Simulation summary

Crystal & Space group & System & Functional & Result \\
\hline
Ta$_{6}$NbC$_{7}$ & Immm & +1% (001) biaxial strain & r2SCAN meta-GGA & longest distance from C to its first shell of neighbours 2.257 Å; strain normal to the (001) plane -0.553 % \\
Ti$_{4}$TaW$_{3}$C$_{4}$ & Cm & +2% (001) biaxial strain & r2SCAN meta-GGA & longest distance from C to its first shell of neighbours 2.180 Å; strain normal to the (001) plane -1.970 % \\
FeC$_{2}$N$_{2}$S$_{2}$ & P$\bar{1}$ & -1.6% (001) biaxial strain & rVV10 & longest distance from C to its first shell of neighbours 1.174 Å; strain normal to the (001) plane 1.286 % \\
Si$_{5}$C$_{3}$Ge$_{2}$ & Imm2 & at a pressure of 1.5 GPa & DFT-LDA & longest distance from C to its first shell of neighbours 1.981 Å; change in volume -1.149 % \\
LiC & Immm & +1% (001) biaxial strain & DFT (PBE) & longest distance from C to its first shell of neighbours 1.259 Å; strain normal to the (001) plane -0.311 % \\
Hf2Ta3WC6 & C2 & +1% uniaxial strain along [100] & DFT (PBE) & longest distance from C to its first shell of neighbours 2.289 Å; mean transverse strain -0.239 % \\
IrCS$_{4}$ & P2$_{1}$/c & uniaxial strain ∥ [100]: +0.75% & DFT (PBEsol) & longest distance from C to its first shell of neighbours 1.574 Å; mean transverse strain -0.089 % \\
Ti$_{4}$CN$_{3}$ & Pmmm & at a pressure of 6 GPa & DFT (PBEsol) & longest distance from C to its first shell of neighbours 2.114 Å; change in volume -1.950 % \\
ordered Ge$_{0.5}$Si$_{2}$Sn$_{0.5}$C$_{2}$ & Imm2 & -1% (001) biaxial strain & DFT (PBE) & longest distance from C to its first shell of neighbours 1.958 Å; strain normal to the (001) plane 0.668 % \\
Zr$_{2}$Nb$_{3}$C$_{2}$N$_{3}$ & Cm & uniaxial strain ∥ [100]: +4.5% & DFT (PBEsol) & longest distance from C to its first shell of neighbours 2.298 Å; mean transverse strain -1.226 % \\
Si2CGe & Pmn21 & - & DFT (PBE) & longest distance from C to its first shell of neighbours 2.011 Å \\
PbSi$_{4}$CGe$_{4}$ & Imm2 & +2% (001) biaxial strain & r2SCAN meta-GGA & longest distance from C to its first shell of neighbours 2.103 Å; strain normal to the (001) plane -1.755 % \\
Si$_{8}$C$_{3}$Ge$_{5}$ & Pm & at a pressure of 8 GPa & r2SCAN meta-GGA & longest distance from C to its first shell of neighbours 2.103 Å; change in volume -6.937 % \\
SiCN2H5BrCl2 & Pmm2 & - & rev-vdW-DF2 & longest distance from C to its first shell of neighbours 1.092 Å \\
ordered Hf$_{0.75}$Ti$_{0.25}$C & Pmmm & -2% (001) biaxial strain & DFT (PBEsol) & longest distance from C to its first shell of neighbours 2.300 Å; strain normal to the (001) plane 1.111 % \\
Zn$_{6}$B$_{2}$C$_{3}$O$_{3}$ & Pmm2 & at a pressure of 6 GPa & DFT (PBE) & longest distance from C to its first shell of neighbours 2.198 Å; change in volume -5.848 % \\
TaNb$_{2}$CO$_{2}$ & Cm & uniaxial strain ∥ [010]: +1.5% & DFT (PBE) & longest distance from C to its first shell of neighbours 2.290 Å; mean transverse strain -0.372 % \\
Nb$_{4}$CP$_{3}$ & Pmmm & at a pressure of 10 GPa & DFT (PBEsol) & longest distance from C to its first shell of neighbours 2.413 Å; change in volume -4.607 % \\
WVC2 & Pmm2 & +1% biaxial strain in the (001) plane & DFT (PBEsol) & longest distance from C to its first shell of neighbours 2.176 Å; strain normal to the (001) plane -0.706 % \\
calcium carbonate & Pnma & -1.6% (001) biaxial strain & r2SCAN meta-GGA & longest distance from C to its first shell of neighbours 1.293 Å; strain normal to the (001) plane 2.533 % \\
Ge$_{3}$C$_{2}$ & Imm2 & at a pressure of 16 GPa & rev-vdW-DF2 & longest distance from C to its first shell of neighbours 1.907 Å; change in volume -11.27 % \\
Hf3Ta3BC5 & Cm & -0.8% biaxial strain in the (001) plane & DFT (PBEsol) & longest distance from C to its first shell of neighbours 2.306 Å; strain normal to the (001) plane 0.475 % \\
SnSi6C3 & Cm & at 6 GPa & DFT (PBEsol) & longest distance from C to its first shell of neighbours 1.905 Å; change in volume -4.133 % \\
Ti$_{2}$NbCN$_{2}$ & Amm2 & +1% (100) biaxial strain & r2SCAN meta-GGA & longest distance from C to its first shell of neighbours 2.197 Å; strain normal to the (100) plane -0.362 % \\